Simulation summary

| Formula | Space group | System | Theory | Remark | Result |
|---|---|---|---|---|---|
| amorphous SiO2 with 4.1×10¹⁴ OH/cm² | - | reaction O-[C5H13O2Si]* + RuCp2 → O-Ru(C5H5)* + [C5H13O2Si]C5H5 (RuCp2 = bis(cyclopentadienyl)ruthenium) at a full inhibitor layer of trimethoxy(propyl)silane (bound by Si(nPr)(OMe)3 + H* → SiC5H13O2* + CH4O; 2.8 per nm²), less one molecule per cell,, 1.45 nm² cell | HSE06-D3(BJ)//r2SCAN+rVV10 | not checked against measurements; one patch of a glass that a learned potential made; the separated products may be too high; the slab has a lower form | overall reaction energy, separated reactants to separated products 3.56 eV |
| monoclinic HfO2 | P21/c | Al on Hf's site next to N on O's site, charge +3, spin 1/2, on the O site with 3 Hf at a mean 2.08 Å, about C1 symmetry, nucleus: N with 2 O at 1.30 to 1.35 Å, 1 Al at 1.92 Å and 1 Hf at 2.84 Å, part of the defect and with the most spin | r2SCAN on HSE06 geometries | in a test radical the isotropic part was over 25% off the all-electron value | ¹⁴N isotropic hyperfine coupling constant 52.4 MHz; ¹⁴N dipolar HFCC A_dip (A∥ = A_iso + 2A_dip) 34.3 MHz |
| clean Ge(001)-2×1 | - | reaction NH3(g) → NH2* + H* (dissociative adsorption) at the two atoms of one dimer (bare Ge and bare Ge), 2.56 nm² cell | transition-state theory on HSE06-D3(BJ)//r2SCAN+rVV10 | r2SCAN+rVV10 missed its lab check on barriers | lg(r/s⁻¹) per free surface site, gas → TS, 1 Torr, 300 °C 0.2; lg(r/s⁻¹) per free surface site, gas → TS, 1 Torr, 400 °C 0.5; lg(r/s⁻¹) per free surface site, gas → TS, 1 Torr, 500 °C 0.7; log k (base 10, s⁻¹) referenced to the adsorbed state, T = 300 °C 0.9; log k (base 10, s⁻¹) referenced to the adsorbed state, T = 400 °C 2.5; log k (base 10, s⁻¹) referenced to the adsorbed state, T = 500 °C 3.8 |
| TiN(111)/Hf0.5Zr0.5O2 (orthorhombic)/TiN(111) + 5.6 O/nm² | - | O atom (bonded to 3 Ti at 2.21 to 2.28 Å and 2 Zr at 2.23 to 2.24 Å; 2.5 Å from the defect's centre; 1.4 Å outside the electrode's outer plane that the polarization points away from) at an O vacancy (3.8 Å into the orthorhombic Hf0.5Zr0.5O2 from the electrode's outer plane that the polarization points away from) in a stack | PBEsol ΔSCF on r2SCAN geometries | atoms' shifts narrowly missed their lab check; one small model of the interface; the oxide has a head-to-head domain wall; the oxide's binding energies are probably too high | Fermi-level-referenced O 1s binding energy (calibrated with one measured line) 531.71 eV |
| elementary step H2O(ads) + Cl(ads) → HCl(ads) + OH(ads) on the Si-terminated (110) surface of Mo5Si3 | - | - | rev-vdW-DF2 | not checked against measurements | reaction energy for separately adsorbed reactants and products 0.83 eV |
| wurtzite GaN | P63mc | Sb on N's site, charge +2, spin 1, about C1 symmetry, nucleus: Sb with 4 Ga at 2.44 to 2.55 Å, part of the defect and with the most spin | HSE06 | the ground state is unsure | ¹²¹Sb quadrupolar coupling constant C_Q 742 MHz; η_Q 0.04; Voronoi atomic spin population ρ 0.827 electrons; site-projected net spin of s character (PAW sphere) 0.009 electrons; site-projected net spin of p character (PAW sphere) 0.611 electrons; N_d↑ − N_d↓ in the atom's PAW sphere 0.003 electrons |
| BaSnO3 with the perovskite structure | - | (110) film at +2% biaxial strain, space group Ibam, pseudocubic axes a ≤ b | LDA | the same calculation in PBEsol on the r2SCAN+rVV10 structure missed its lab check; the gap is narrow, which makes responses unsure | ε_∞ along a 4.96; high-frequency dielectric constant along b 4.96; optical-frequency dielectric constant for E ∥ c 5.00 |
| clean (110) facet of Mo | - | reaction HfCl4 → HfCl4* (between the inhibitors) at a full inhibitor layer of 3-hexyne (bound by hexyne → C6H9* + ½ H2; 3.3 per nm²), less one molecule per cell,, 1.54 nm² cell | r2SCAN+rVV10 | not checked against measurements | reaction energy from the separated reactants to the adsorbed products -2.06 eV |
| isolated neutral I–Pt diatomic system | - | lowest electronic state found, relative to the separate atoms | scalar-relativistic PBE0 | not checked against measurements; lacks spin-orbit coupling, which matters here | interatomic potential at 1.2 Å 136.3 eV; interatomic potential at 1.3 Å 86.79 eV; interatomic potential at 1.4 Å 54.53 eV; interatomic potential at 1.5 Å 33.71 eV; interatomic potential at 1.6 Å 20.18 eV; interatomic potential at 1.8 Å 5.663 eV |
| MgO(111) pre-fluorinated to 13.1 bridging F/nm², with 1.1 O/nm² subsequently replaced at 2 F per O | - | removal of one surface atom as MgF2(g), 0.92 nm² cell | r2SCAN+rVV10 | not checked against measurements; a rebuilt layer, which a real surface needn't reach; an upper bound | energy required for removal at the least strongly held site found, any ligands being taken from the surface 4.40 eV |
| gas-phase reaction AsH2(OtBu) → AsH + tBuOH | - | - | transition-state theory on ωB97M(2)//PBE0-D3(BJ) | not checked against measurements; the products need a change of spin | log10(k∞/s⁻¹) at 200 °C -9.5; log10(k∞/s⁻¹) at 300 °C -5.5; log10(k∞/s⁻¹) at 400 °C -2.7 |
| clean (0001) facet of Ru | - | tricarbonyl(trimethylenemethane)ruthenium adsorbed, 1.01 nm² cell | transition-state theory on rev-vdW-DF2//r2SCAN+rVV10 | this method missed its lab check on desorption; the adsorbed molecule has a nearly broken bond | Arrhenius E_a for molecular desorption at 250 °C 3.66 eV; log10 k_des (k_des in s⁻¹) for desorption of the intact molecule at 150 °C -24.7; log10 k_des (k_des in s⁻¹) for desorption of the intact molecule at 250 °C -16.3; log10 k_des (k_des in s⁻¹) for desorption of the intact molecule at 350 °C -10.7; log10 k_des (k_des in s⁻¹) for desorption of the intact molecule at 450 °C -6.7 |
| LuPd2Si | Pnma, #62 | r2SCAN structure, axes c < b < a | LAK | - | resistivity–mean free path product for transport along a, constant-λ approximation 35.3 ×10⁻¹⁶ Ω m²; ρ₀λ product along b (constant mean free path approximation) 17.8 ×10⁻¹⁶ Ω m²; product of bulk resistivity and electron mean free path for current along c, with constant mean free path 46.2 ×10⁻¹⁶ Ω m²; ρ_0λ from the directionally averaged conductivity in the constant-mean-free-path approximation 28.3 ×10⁻¹⁶ Ω m² |
| CHOH adsorbed on the Rh(111) surface precovered with 6.0 × 10^14 Cl atoms/cm² | - | 1.01 nm² cell | rev-vdW-DF2 | - | closest C(ads)–Rh(surf) contact 1.88 angstrom; adsorbate C–H bond length 1.10 angstrom; adsorbate C–O bond length 1.31 angstrom; adsorbate O–H bond length 0.99 angstrom |
| silicon | - | C–Co defect pair (C(Si)–Co(i)), charge 0, spin 1/2, about C2v symmetry, nucleus: Si with 4 Si at 2.35 to 2.36 Å, 4.56 Å from the atom with the most spin, mean of 4 alike | r2SCAN on HSE06 geometries | - | Voronoi atomic spin population ρ 0.012 electrons |
| non-crystalline In–Ga–Zn oxide with [In]:[Ga]:[Zn] = 1:3:2 | - | Zn atom (bonded to 5 O; 3.28 Å from the defect) at an O vacancy holding one H (charge +1; as H on metal; the missing O was bonded to 1 In, 1 Ga and 1 Zn; nearest metals Zn at 1.7 Å, Ga at 2.0 Å, In at 2.6 Å, Ga at 3.1 Å and Ga at 3.2 Å) | r²SCAN | not checked against measurements; a learned potential made the glass; without the cell's charged background, about 0.2 eV higher per unit of positive charge; with the core hole its sign may differ | initial-state Zn 1s core-level binding energy shift relative to the Zn average in the defect-free film -0.14 eV; Zn 1s BE shift (initial state only, same atom, defective minus pristine) -0.08 eV |